Calculated properties

According to SCAN, WNi3Pt [Cm] (remark: doubtful: it includes the strain energy of another functional's geometry) has an energy of mixing from WNi4 and WPt4 in the I4/m structure of -70.05 meV/atom.